Simulation summary

| Crystal | Space group | Functional | Volume per atom [Å^3/atom] |
|---|---|---|---|
| Pd2TeSe3 | #1 | r²SCAN+rVV10 | 23 |